hexagonal KLiS [P6̄m2, No. 187] was studied in PBEsol, where its bulk modulus B equals 29 GPa.

Within BEEF-vdW, ScNi4Pb [Cmmm] is found to have a lowest zone-centre optic mode frequency (negative when imaginary) of -51.29 cm⁻¹.

Within GFN1-xTB (tight binding), β-Sn (uniaxially strained by +0.5% along [001]) is found to have an E_strain of 0.408 meV atom⁻¹ and a stress along the uniaxial loading direction (positive for tension) of 1.417 GPa.

TaP2 [Immm] was studied in PBEsol, where its cell volume per atom equals 15.8 Å3/atom.

Within PET-MAD-S 1.6 (machine-learned potential), monoclinic Hg₃In₃As₂PSe₃ [Cm, No. 8] is found to have a cell volume per atom of 28.4 Å3/atom.

rhombohedral C₃Si₇ [R3m, No. 160] was studied in LDA, where its electronic density of states near the Fermi level (within about 0.2 eV) equals 0.239 states/eV per atom.

Within MS0, trigonal MgPt₃Ag₂ [P3̄m1, No. 164] is found to have an electronic density of states near the Fermi level (within about 0.2 eV) of 0.345 states/eV per atom.

Within PBEsol, D022 WNi₃ is found to have a cell volume per atom of 11.5 Å3/atom.

tetragonal HfZrTi₂N₄ [I4/mmm, No. 139] was studied in WC, where its electronic density of states near the Fermi level (within about 0.2 eV) equals 0.399 states/eV per atom.

Within r2SCAN+rVV10, rhombohedral Zn₃Ga₂O₆ [R3m, No. 160] is found to have a hole eff. mass (directional harmonic avg.) of 1.114 m_e.

tetragonal AgAl₃Bi₂Te₂ [P4̄m2, No. 115] was studied in r2SCAN+rVV10, where its calculated band-gap energy equals 0.42 eV.

monoclinic PoTeSe₄ [P2/m, No. 10] was studied in BEEF-vdW, where its calculated band-gap energy equals 0.38 eV.

Within PET-OMAD-S (machine-learned potential), rhombohedral SrCaBiI [R3m, No. 160] is found to have a bulk modulus B of 23 GPa.

orthorhombic Li₃Sc₃Ag₃Al₂Ga [Imm2, No. 44] (ε_biax = -0.5% in the (001) plane) was studied in PET-MAD-S 1.6 (machine-learned potential), where its E_strain equals 0.208 meV atom⁻¹ and its half-trace of the in-plane stress tensor (compression negative) equals -0.402 GPa.

Within r2SCAN, tetragonal YCuInAl₄ [P4/mmm, No. 123] is found to have a density of 4.725 g cm⁻³, a mean NN distance of 2.696 Å, an a of 4.365 Å, a c-axis length of 6.922 Å and an average of the 8 shortest interatomic distances from the Cu site of 2.554 Å.

Within PET-MAD-S 1.6 (machine-learned potential), cubic HfPtSi [F4̄3m, No. 216] is found to have a longitudinal wave velocity of the polycrystalline aggregate of 4.694 km/s, a transverse wave speed cT in a polycrystalline solid of 2.372 km/s and a θD^el of 298.9 K.